Calculated properties

Crystal  System  Method  Remark  ΔE_B(Ga 1s, initial state) with respect to the pristine-film Ga average [eV]  Change in the atom's initial-state Ga 1s binding energy on introducing the defect [eV]
amorphous Ga2O3  Ga atom (neighbours O at 1.84, 1.87, 1.95 and 2.31 Å; H at 1.67 Å; nearest metal Ga at 3.15 Å; 1.67 Å from the defect) at an O vacancy holding one H (charge +1; as H on metal; the missing O was bonded to 3 Ga; nearest metals Ga at 1.7 Å, Ga at 2.1 Å, Ga at 2.3 Å, Ga at 3.3 Å and Ga at 3.3 Å)  r2SCAN  not checked against measurements; a learned potential made the glass; without the cell's charged background, about 0.2 eV higher per unit of positive charge; with the core hole its sign may differ  0.41  0.15
amorphous 1:4:1 indium-gallium-zinc oxide  Ga atom (bonded to 5 O; 3.95 Å from the defect) at an O vacancy holding two H (charge +2; as one H on metal and a hydroxyl; the missing O was bonded to 3 Ga and 1 Zn; nearest metals Ga at 1.8 Å, Ga at 2.0 Å, Ga at 2.4 Å, Zn at 2.7 Å and Ga at 3.5 Å)  r2SCAN  not checked against measurements; a learned potential made the glass; without the cell's charged background, about 0.2 eV higher per unit of positive charge; with the core hole its sign may differ  0.11  0.09
amorphous Ga-Zn oxide (Ga:Zn = 1:1)  Ga atom (bonded to 4 O; 2.59 Å from the defect) at interstitial H (charge +1; as a hydroxyl; nearest metals Ga at 2.4 Å, Ga at 2.5 Å, Ga at 2.6 Å, Zn at 2.9 Å and Zn at 3.1 Å)  r2SCAN  not checked against measurements; a learned potential made the glass; includes a lasting rearrangement of the glass; without the cell's charged background, about 0.2 eV higher per unit of positive charge; with the core hole its sign may differ  0.12  -0.09
amorphous In-Ga oxide (In:Ga = 1:2)  Ga atom (bonded to 6 O; 3.15 Å from the defect) at interstitial H (charge -1; as H on metal; nearest metals In at 1.7 Å, In at 2.3 Å, Ga at 3.0 Å, In at 3.1 Å and Ga at 3.1 Å)  r2SCAN  not checked against measurements; a learned potential made the glass; usually not the lowest form at this charge; without the cell's charged background, about 0.2 eV higher per unit of positive charge; with the core hole its sign may differ  -0.30  -0.02
a-InGaO (In:Ga = 1:1)  Ga atom (bonded to 4 O; 3.00 Å from the defect) at interstitial H (charge +1; as a hydroxyl; nearest metals Ga at 2.4 Å, Ga at 2.4 Å, In at 2.8 Å, In at 2.9 Å and Ga at 3.0 Å)  r2SCAN  not checked against measurements; a learned potential made the glass; includes a lasting rearrangement of the glass; without the cell's charged background, about 0.2 eV higher per unit of positive charge; with the core hole its sign may differ  0.00  0.10
amorphous 1:2:1 indium-gallium-zinc oxide  Ga atom (bonded to 4 O; 3.97 Å from the defect) at an O vacancy (charge 0; the missing O was bonded to 1 In and 2 Ga; nearest metals Ga at 1.6 Å, In at 1.9 Å, Ga at 2.4 Å, Zn at 2.8 Å and In at 3.6 Å)  r2SCAN  not checked against measurements; a learned potential made the glass; with the core hole its sign may differ  -0.11  0.05
a-GaZnO (Ga:Zn = 5:1)  Ga atom (bonded to 5 O; 3.49 Å from the defect) at an O vacancy holding one H (charge +1; as H on metal; the missing O was bonded to 3 Ga and 1 Zn; nearest metals Ga at 1.7 Å, Ga at 2.1 Å, Ga at 2.3 Å, Zn at 2.8 Å and Ga at 3.5 Å)  r2SCAN  not checked against measurements; a learned potential made the glass; without the cell's charged background, about 0.2 eV higher per unit of positive charge; with the core hole its sign may differ  0.14  0.11
a-InGaO (In:Ga = 2:1)  Ga atom (bonded to 4 O; to 5 O without the defect; 3.93 Å from the defect) at interstitial H (charge -1; as a hydroxyl; nearest metals Ga at 2.4 Å, In at 2.5 Å, In at 2.6 Å, In at 2.6 Å and In at 2.9 Å)  r2SCAN  not checked against measurements; a learned potential made the glass; it may ionize in a larger cell; metals trap two of the electrons, and in HSE06 such forms are almost never as stable as charge +1; without the cell's charged background, about 0.2 eV higher per unit of positive charge; with the core hole its sign may differ  0.05  0.02
non-crystalline InGaZnO4 formed by cooling at 270 kelvin per picosecond  Ga atom (bonded to 5 O; to 4 O without the defect; 3.98 Å from the defect) at an O vacancy with one H 3.5 Å away (charge -1; as H on metal; the missing O was bonded to 1 In and 3 Zn; the metals nearest to the vacant site are In at 1.6 Å, In at 1.8 Å, Zn at 2.0 Å, Zn at 3.6 Å and In at 3.9 Å)  r2SCAN  not checked against measurements; a learned potential made the glass; metals trap two of the electrons, and in HSE06 such forms are almost never as stable as charge +1; includes a lasting rearrangement of the glass; without the cell's charged background, about 0.2 eV higher per unit of positive charge; with the core hole its sign may differ  0.40  -0.28
a-GaZnO (Ga:Zn = 1:2)  Ga atom (bonded to 4 O; to 5 O without the defect; 1.90 Å from the defect) at an O vacancy (charge 0; the missing O was bonded to 2 Ga and 2 Zn; nearest metals Ga at 1.5 Å, Zn at 1.5 Å, Ga at 1.9 Å, Zn at 2.9 Å and Ga at 3.5 Å)  r2SCAN  not checked against measurements; a learned potential made the glass; with the core hole its sign may differ  0.37  0.17
amorphous In-Ga-Zn oxide (In:Ga:Zn = 2:1:2)  Ga atom (neighbours O at 1.81, 1.84 and 1.93 Å; H at 1.60 Å; nearest metal Ga at 3.05 Å; 1.6 Å from the defect) at an O vacancy holding two H (charge +2; as one H on metal and a hydroxyl; the missing O was bonded to 1 In, 1 Ga and 1 Zn; nearest metals Ga at 1.7 Å, In at 2.3 Å, Zn at 2.4 Å, In at 3.3 Å and Zn at 3.4 Å)  r2SCAN  not checked against measurements; a learned potential made the glass; without the cell's charged background, about 0.2 eV higher per unit of positive charge; with the core hole its sign may differ  0.67  0.61
amorphous 2:3:1 indium-gallium-zinc oxide  Ga atom (bonded to 4 O; 3.78 Å from the defect) at an O vacancy (charge +2; the missing O was bonded to 1 In and 2 Ga; nearest metals Ga at 2.3 Å, Ga at 2.4 Å, In at 2.6 Å, Zn at 2.8 Å and Ga at 3.1 Å)  r2SCAN  not checked against measurements; a learned potential made the glass; includes a lasting rearrangement of the glass; without the cell's charged background, about 0.2 eV higher per unit of positive charge; with the core hole its sign may differ  -0.08  -0.07